LiNbO3-type LiTaO$_{3}$, Zn at the Ta position (Zn$_{\mathrm{Ta}}$)
functional: r2SCAN
remark: this charge state isn't settled
Bader charge of the Zn atom (defect charge +2): 1.37 e
Bader charge of the Zn atom (defect charge -3): 1.42 e

alpha-quartz GeO2 [P3121], Zn on Ge's site
functional: r2SCAN
Bader charge of the Zn atom (defect charge -2): 1.36 e

ZnF$_{2}$ surface with (110) orientation, top Zn atom (originally bonded to 5 F) carrying 1 H (the surface has 1 F fewer), cell area 1.65 nm²
functional: r2SCAN+rVV10
remark: a state may be metastable
Bader charge of the Zn atom: 1.38 e
outward displacement of the Zn atom: -0.41 Å
length of the Zn atom's shortest bond to the surface: 2.02 Å
number of the Zn atom's remaining bonds to the surface: 4

clean w-ZnO(10$\bar{1}$0), top Zn atom (originally bonded to 3 O) carrying 2 Cl and 2 CO (the surface has 2 H on its O atoms), cell area 1.34 nm²
functional: r2SCAN+rVV10
remark: a state may be metastable
Bader charge of the Zn atom: 1.25 e
total Bader charge of the ligands: -1.25 e
outward displacement of the Zn atom: 2.13 Å
length of the Zn atom's shortest bond to the surface: 1.90 Å
number of the Zn atom's remaining bonds to the surface: 1

δ-ZnCl2(100), top Zn atom (originally bonded to 4 Cl) carrying 1 NMe2 (the surface has 1 Cl fewer), 1.82 nm² cell
functional: r2SCAN+rVV10
Bader charge of the Zn atom: 1.18 e
total Bader charge of the ligands: -0.43 e
outward displacement of the Zn atom: 0.00 Å
length of the Zn atom's shortest bond to the surface: 2.28 Å
number of the Zn atom's remaining bonds to the surface: 3

rutile (TiO$_{2}$), Zn at the Ti position (Zn$_{\mathrm{Ti}}$)
functional: r2SCAN
remark: this charge state isn't settled
Bader charge of the Zn atom (defect charge +1): 1.45 e
Bader charge of the Zn atom (defect charge -2): 1.44 e

alpha-Al$_{2}$O$_{3}$ [No. 167], Zn at the Al position (Zn$_{\mathrm{Al}}$)
functional: r2SCAN
Bader charge of the Zn atom (defect charge -1): 1.36 e

zinc atom replacing molybdenum in a free-standing 2H-MoS$_{2}$ monolayer
functional: HSE06
remark: such sites, shapes and spins missed their lab check
Bader charge of the Zn atom (charge -1): 0.99 e
distance from the Zn atom to its nearest neighbour, S (charge -2): 2.48 Å
Bader charge of the Zn atom (charge -2): 1.02 e

ordered In$_{0.75}$Al$_{0.25}$As [No. 215], interstitial Zn (Zn$_{\mathrm{i}}$), ordered alloy
functional: r2SCAN+rVV10
Bader charge of the Zn atom (defect charge +2): 0.62 e

α-Ga$_{2}$O$_{3}$ [No. 167], Zn at the Ga position (Zn$_{\mathrm{Ga}}$)
functional: r2SCAN
Bader charge of the Zn atom (defect charge +1): 1.52 e
Bader charge of the Zn atom (defect charge -1): 1.37 e

2H-MoSe2 [P63/mmc], Zn on Mo's site
functional: r2SCAN+rVV10
remark: this charge state isn't settled
Bader charge of the Zn atom (defect charge 0): 0.81 e
Bader charge of the Zn atom (defect charge -1): 0.84 e

alpha-TeO$_{2}$ [No. 92], Zn at the Te position (Zn$_{\mathrm{Te}}$)
functional: r2SCAN
Bader charge of the Zn atom (defect charge 0): 1.41 e
Bader charge of the Zn atom (defect charge -2): 1.38 e

2H-WSe$_{2}$, interstitial Zn (Zn$_{\mathrm{i}}$)
functional: r2SCAN+rVV10
Bader charge of the Zn atom (defect charge +2): 0.91 e
Bader charge of the Zn atom (defect charge +1): 0.75 e
Bader charge of the Zn atom (defect charge 0): 0.57 e

α-AlF$_{3}$ [No. 167], Zn at the Al position (Zn$_{\mathrm{Al}}$)
functional: r2SCAN
Bader charge of the Zn atom (defect charge -1): 1.57 e

cubic SrTiO3 [Pm-3m], interstitial Zn
functional: r2SCAN
Bader charge of the Zn atom (defect charge +2): 1.22 e

zinc blende CdS [No. 216], interstitial Zn (Zn$_{\mathrm{i}}$)
functional: r2SCAN
Bader charge of the Zn atom (defect charge +2): 0.95 e

MgO, interstitial Zn (Zn$_{\mathrm{i}}$)
functional: r2SCAN
Bader charge of the Zn atom (defect charge +2): 1.01 e
Bader charge of the Zn atom (defect charge +1): 0.53 e
Bader charge of the Zn atom (defect charge 0): -0.02 e

cubic diamond (C), substitutional Zn atom (Zn$_{\mathrm{C}}$)
functional: r2SCAN
remark: this charge state isn't settled
Bader charge of the Zn atom (defect charge +1): 0.94 e

β-Si$_{3}$N$_{4}$ [No. 176], Zn at the Si position (Zn$_{\mathrm{Si}}$)
functional: r2SCAN
Bader charge of the Zn atom (defect charge 0): 1.23 e
Bader charge of the Zn atom (defect charge -1): 1.21 e
Bader charge of the Zn atom (defect charge -2): 1.19 e

cubic BN, interstitial Zn (Zn$_{\mathrm{i}}$)
functional: r2SCAN
remark: may be far off, from a poor partition
Bader charge of the Zn atom (defect charge +2): 1.16 e

bixbyite Y$_{2}$O$_{3}$, interstitial Zn (Zn$_{\mathrm{i}}$)
functional: r2SCAN
remark: the guest may have taken a host atom's site
Bader charge of the Zn atom (defect charge -2): -0.85 e

monoclinic Al7BN8 [Cm], zinc substitutional on boron, ordered phase of the alloy
functional: r2SCAN
Bader charge of the Zn atom (defect charge -1): 1.10 e

orthorhombic Sb$_{2}$Se$_{3}$ [No. 62], Zn at the Sb position (Zn$_{\mathrm{Sb}}$), Wyckoff 4c, CN = 6 (Se), d$_{avg}$ = 2.95 Å
functional: r2SCAN+rVV10
Bader charge of the Zn atom (defect charge +1): 0.80 e
Bader charge of the Zn atom (defect charge -1): 0.82 e

zinc-blende GaP [F-43m], interstitial Zn
functional: r2SCAN
remark: the guest may have taken a host atom's site; this charge state isn't settled
Bader charge of the Zn atom (defect charge 0): 0.61 e